Calculated properties

We ran AM05 on the (010) surface of RbC in Pnma (4.7 Å film) and found that its VBM depth below vacuum is 2.30 eV.
We ran r2SCAN meta-GGA on a film with its surfaces parallel to the (100) planes of InAl2P2As (about 8 Å thick (on the ordered crystal's own axes), with Sb for the outermost As) and found that its VBM depth below vacuum is 5.05 eV.